Simulation summary

Ba2SiS (Cmcm); hybrid DFT (HSE06); calculated Eg: 0.0 eV
Y2FeIr4Si3 (P-4m2); DFT (r2SCAN); Fe-projected spin moment magnitude from a calculation with spin-orbit coupling: 2.84 μB
Rh3Pt2Cu (C2/m); DFT (r2SCAN); Js: 0.33 T; P(EF): -6 %
MgMnTe4 (P21/c); r2SCAN+rVV10; magnitude of e²qQ/h at the Mn site: 5.67 MHz; highest ν_NQR(Mn): 1.70 MHz